WC run on orthorhombic Pd₃Pt₉Al₄ (space group No. 38) (remark: doubtful: it includes the strain energy of another functional's geometry) finished: energy of mixing from Pt3Al and Pd3Al in the P4/mbm structure = -6.710 meV/atom